Calculated properties

When LiSn2I5 (C2) is calculated with optB88-vdW (remark: without LO-TO splitting), the maximum zone-center phonon frequency (no LO-TO splitting) is 203 cm^-1.
We ran HSE06 on Mg2CdHgZn2Te6 (P2) (remark: without LO-TO splitting) and found that its maximum zone-center phonon frequency (no LO-TO splitting) is 266 cm^-1.
When AlBiO3 (C2/m) (biaxially strained by +2% in the (001) plane, cell otherwise fixed) is calculated with DD-r2SCANH, the calculated direct gap E_g,dir is 5.257 eV.
When AuIn2SnBi (P3m1) is calculated with HISS, the min. optical phonon freq. at Γ (imag. as negative) is 36.02 cm^-1.
We ran LDA on SrCd2O3 (P-3m1) and found that its calculated bandgap energy is 1.0 eV.
We ran PET-OMat-S+D3(BJ) (machine-learned potential) on ScSi2NbO8 (I-4) and found that its isotropic shear modulus μ (Hill approximation) is 102.5 GPa, its Young's modulus E in the Hill approximation is 267.2 GPa, its C11 is 436.3 GPa, its C12 is 187.3 GPa, its C13 is 136.1 GPa and its C33 is 300.9 GPa.
When AgCaScF6 (P3) is calculated with PBEsol, the calculated direct gap E_g,dir is 3.699 eV.
When CaRuSn (P4/nmm) is calculated with BEEF-vdW, the enthalpy of formation is -0.4 eV per atom.
When Ti5Au (Cmmm) is calculated with r2SCAN, the near-Fermi-level density of states (DOS, window half-width ≈ 0.2 eV) is 1.333 states/eV per atom.
When MgMoO4 (C2/c) is calculated with r2SCAN+rVV10 (remark: doubtful), the reciprocal of the direction-averaged inverse hole effective mass is 1.452 m_0.
When AgNi2Co3 (P4/mmm) is calculated with PBEsol+SOC, the near-Fermi-level density of states (DOS, window half-width ≈ 0.2 eV) is 1.303 states/eV per atom, the highest spin moment of any atom is 1.748 Bohr magnetons and the maximum absolute local orbital moment is 0.100 Bohr magnetons.
We ran PBEsol on CdHg4SeTe4 (R3m) (+1.5% biaxial strain parallel to (11-20)) and found that its V/N is 34 Å³/atom.